{"compound": "aluminium tantalate", "space_group": "P2/c", "system": "on the lattice of AlVO4", "method": "DFT (PBEsol)", "lowest Γ-point phonon frequency excluding acoustic modes (imaginary reported as negative) [cm-1]": 123.1, "relative permittivity εr (electronic contribution, averaged over directions)": 4.605, "long-wavelength index of refraction (isotropic average)": 2.146}
{"compound": "B₄N₃P", "space_group": "Cm", "system": "-1.5% biaxial strain in the (001) plane", "method": "evGW0@r2SCAN", "calculated band gap [eV]": 1.72}